Simulation summary

formula  space group  system  functional  volume per atom [A^3/atom]
L12 PtCu₃  -  -  AM05+SOC  12
trigonal ordered ScIn₀.₅Ga₀.₅O₃  P3̄m1  ε_[0001] = -1%, uniaxial  SG4  12